With r2SCAN-L, we obtain for BaSiF6 (Fm-3m, cubic) an electron effective mass of 0.64 m_e.
With OFR2, we obtain for In3Au (Fm-3m) (remark: doubtful: the cell and its end members may not have kept one structure) an energy of mixing from Au and In in the Im-3m structure of -13.59 meV/atom.
With PET-OMAD-S (machine-learned potential), we obtain for RuZr4 (I4/m, tetragonal) (remark: without LO-TO splitting) a highest zone-center phonon of 207 cm-1.
With r2SCAN+SOC, we obtain for the (110) surface of WRu2Zn (Fm-3m) (8.6 Å film) a surface energy of 2.73 J/m2.
Calculations on titanium-site hafnium (HfTi) in SnTaTi2 (P4_2/mmc, tetragonal) (1 in 16) with r2SCAN+rVV10 yield a density of states within about 0.4 eV of the Fermi level of 1.302 states/eV per atom.
With DFT (PBEsol), we obtain for Hf2In5 (P4/mbm) a density of states within about 0.4 eV of the Fermi level of 0.516 states/eV per atom.
With DFT (r2SCAN), we obtain for Si substituting for C in YScCS (R3m) (1 in 13) a substitution energy of 1.26 eV.
Calculations on zinc-site cobalt (CoZn) in spinel Ga2ZnO4 (Fd-3m, cubic) (1 in 4) with vdW-DF-C09 yield a net spin moment of the cell of 3 μB and a largest spin moment on one atom of 2.579 μB.